First-principles data

| Formula | Symmetry | Case | Functional | Remark | Interatomic distance for the most elongated Al–Al neighbor pair under 10% tensile strain [Å] | Interatomic distance for the most elongated Al–Al neighbor pair under 12.5% tensile strain [Å] | Interatomic distance for the most elongated Al–Al neighbor pair under 15% tensile strain [Å] | Interatomic distance for the most elongated Al–Al neighbor pair under 17.5% tensile strain [Å] | Interatomic distance for the most elongated Al–Al neighbor pair under 20% tensile strain [Å] | Interatomic distance for the most elongated Al–Al neighbor pair under 22.5% tensile strain [Å] |
|---|---|---|---|---|---|---|---|---|---|---|
| PtAl2 | Fm-3m | fluorite-type structure, under a constant hydrostatic tension of 2 GPa, in tension along [100], other stresses relaxed, stress and strain counted from the hydrostatic state | r²SCAN | past the first instability in r2SCAN | 3.260 | 3.334 | 3.408 | 3.482 | 3.557 | 3.631 |